SbNbO4 (P21/c, No. 14) | PBEsol | highest zone-centre vibration of the computed cell: 860.0 cm⁻¹
BeZnAt4 (C2) | PET-MAD-S 1.6+D3(BJ) (machine-learned potential) | highest zone-centre vibration of the computed cell: 379.0 cm⁻¹ | energy of mixing from BeAt2 and ZnAt2 in the Ibam structure: 5.538 meV/atom
In2AlGaSbAs3 (Cm, No. 8) | r2SCAN | highest zone-centre vibration of the computed cell: 347.8 cm⁻¹ | energy of mixing from In2Al2SbAs3 and In2Ga2SbAs3 in the Cm structure: 10.49 meV/atom
K2PbF6 (potassium hexafluoroplumbate(IV)) (P-3m1, No. 164) | HSE06 | highest zone-centre vibration of the computed cell: 531.6 cm⁻¹
Sr2SbAsH2 (Pm, No. 6) | PBEsol | highest zone-centre vibration of the computed cell: 1839 cm⁻¹ | energy of mixing from SrAsH and SrSbH in the P21/m structure: 19.47 meV/atom
Ra2Mg4Se3S3 (C2, No. 5) | HSE06 | highest zone-centre vibration of the computed cell: 313.8 cm⁻¹ | energy of mixing from RaMg2S3 and RaMg2Se3 in the Immm structure: -0.008 meV/atom
ZnScInSSe3 (P1, No. 1) | HSE06 | highest zone-centre vibration of the computed cell: 341.5 cm⁻¹ | energy of mixing from ZnIn2SSe3 and ZnSc2SSe3 in the P1 structure: 8.338 meV/atom
GaAlBiSb (Cc) | r2SCAN | highest zone-centre vibration of the computed cell: 308.6 cm⁻¹ | energy of mixing from GaAlBi2 and GaAlSb2 in the I-42d structure: 4.089 meV/atom
LaCrO3 (lanthanum orthochromite) (R-3c, No. 167) | HSE06 (remark: not the ground state) | highest zone-centre vibration of the computed cell: 748.5 cm⁻¹ | largest spin moment on one atom: 2.558 μB; vs lab value: LaCrO3 (orthorhombic perovskite, Pnma): ordered moment = 2.5 μB (for Cr, neutron diffraction)
ZrTiS6 (Pm) | GFN1-xTB (tight binding) (remark: doubtful: it relaxed to a cell whose proportions differ from the given one's by over 8%) | highest zone-centre vibration of the computed cell: 497.2 cm⁻¹
CaPd2As2P2 (Immm, No. 71) | PET-MAD-S 1.6 (machine-learned potential) | highest zone-centre vibration of the computed cell: 417.9 cm⁻¹
Sr3STe2 (C2/m) | PBEsol | highest zone-centre vibration of the computed cell: 205.8 cm⁻¹
anatase-type tin(IV) oxide | r2SCAN | highest zone-centre vibration of the computed cell: 756.0 cm⁻¹
NiAg3 (C2/m, No. 12) | EAM (force field) | highest zone-centre vibration of the computed cell: 214.5 cm⁻¹
Ti2CuAl2 (I4mm, No. 107) | SevenNet-l3i5 (machine-learned potential) | highest zone-centre vibration of the computed cell: 347.6 cm⁻¹
SbSeBr (antimony selenide bromide) (Cmc21, No. 36) | LDA | highest zone-centre vibration of the computed cell: 222.9 cm⁻¹